First-principles data

| formula | symmetry | system | functional | result | expt. |
|---|---|---|---|---|---|
| wurtzite SiGe | No. 186 | - | DFT-PBE | lowest zone-center optical phonon frequency (negative if imaginary) 70.11 1/cm | - |
| CuPt-ordered GaInAs₂ | - | -0.5% biaxial strain in the (0001) plane | DFT-PBE | lowest zone-center optical phonon frequency (negative if imaginary) 48.68 1/cm | - |
| GaInSSe | No. 160 | -1.5% uniaxial strain along [11-20] | PBE+D3(BJ) | lowest zone-center optical phonon frequency (negative if imaginary) 47.42 1/cm | - |
| Ga₂PtLi | No. 225 | - | MACE-MPA-0 (machine-learned potential) | lowest zone-center optical phonon frequency (negative if imaginary) 119.2 1/cm | - |
| alpha-LiAlO2 | R-3m | -0.5% biaxial strain in the (0001) plane | WC | lowest zone-center optical phonon frequency (negative if imaginary) 276.1 1/cm | - |
| HfSeTe | - | 2D sheet, +0.75% biaxial strain in its plane | DFT-PBEsol | lowest zone-center optical phonon frequency (negative if imaginary) 88.80 1/cm | - |
| Mo₂WN₃ | No. 12 | - | MACE-MPA-0 (machine-learned potential) | lowest zone-center optical phonon frequency (negative if imaginary) 112.2 1/cm | - |
| hcp Ag | No. 194 | -3.6% biaxial strain in the (0001) plane, other dimensions held | DFT-PBE | lowest zone-center optical phonon frequency (negative if imaginary) 66.37 1/cm | - |
| Ta2NbC3 | P-62c | - | PET-OMat-S (machine-learned potential) | lowest zone-center optical phonon frequency (negative if imaginary) 117.2 1/cm | - |
| AlGa₂Sc₃N₆ | No. 8 | - | DFT-PBE | lowest zone-center optical phonon frequency (negative if imaginary) 112.3 1/cm; one-third of the trace of the high-frequency dielectric tensor 6.343; directionally averaged long-wavelength refractive index 2.519 | - |
| Cs2S3 | Cmc21 | +2% biaxial strain in the (010) plane, other dimensions held | DFT-PBEsol | lowest zone-center optical phonon frequency (negative if imaginary) 29.53 1/cm | - |
| MoHfN₂ | No. 187 | -1.5% biaxial strain in the (0001) plane | DFT-PBE | lowest zone-center optical phonon frequency (negative if imaginary) 74.35 1/cm | - |
| Mg5Zn2O7 | C2/m | - | MACE-MPA-0+D3(BJ) (machine-learned potential) | lowest zone-center optical phonon frequency (negative if imaginary) 153.6 1/cm | - |
| ZrHfO₄ | No. 115 | -1.5% biaxial strain in the (100) plane | DFT-PBEsol | lowest zone-center optical phonon frequency (negative if imaginary) 80.38 1/cm; one-third of the trace of the high-frequency dielectric tensor 5.422; directionally averaged long-wavelength refractive index 2.329 | - |
| LaScAl2O6 | P21/c | - | DFT-PBE | lowest zone-center optical phonon frequency (negative if imaginary) -111.8 1/cm | - |
| 3R-CaSi₂ | - | - | DFT-r2SCAN | lowest zone-center optical phonon frequency (negative if imaginary) 169.6 1/cm | - |
| PtSnSe₄ | - | 2D sheet | DFT-PBE | lowest zone-center optical phonon frequency (negative if imaginary) 77.89 1/cm | - |
| PtCu5 | C2/m | - | MACE-MPA-0 (machine-learned potential) | lowest zone-center optical phonon frequency (negative if imaginary) 90.26 1/cm | - |
| Hf₂CaBaO₆ | No. 225 | - | MACE-MPA-0 (machine-learned potential) | lowest zone-center optical phonon frequency (negative if imaginary) -177.8 1/cm | - |
| Al₇GaAg₄ | No. 160 | - | MACE-MPA-0 (machine-learned potential) | lowest zone-center optical phonon frequency (negative if imaginary) 28.26 1/cm | - |
| 8H-ZnS | - | - | DFT-PBEsol | lowest zone-center optical phonon frequency (negative if imaginary) 28.54 1/cm; one-third of the trace of the high-frequency dielectric tensor 6.047; directionally averaged long-wavelength refractive index 2.459; birefringence Δn (ne − no) 0.006 | ZnS (phase not stated): electronic permittivity 5.1 (from n squared), refractive index 2.35 (nominal, over 0.4-20 um); ZnS (wurtzite, P63mc): size of the birefringence 0.004 (single crystal, at 1400 nm) |
| SnTaS₄ | - | 2D sheet, on the lattice of TaSnSe4 | PET-MAD-S 1.6 (machine-learned potential) | lowest zone-center optical phonon frequency (negative if imaginary) -67.44 1/cm | - |
| sinoite (Si₂N₂O) | - | +2.4% biaxial strain in the (010) plane | DFT-PBEsol | lowest zone-center optical phonon frequency (negative if imaginary) 176.3 1/cm; one-third of the trace of the high-frequency dielectric tensor 3.402; directionally averaged long-wavelength refractive index 1.845 | unstrained Si2N2O (sinoite, Cmc21): refractive index 1.855 (at 589 nm, middle principal value) |
| Al₅BAs₆ | No. 156 | - | MACE-MPA-0 (machine-learned potential) | lowest zone-center optical phonon frequency (negative if imaginary) 40.54 1/cm | - |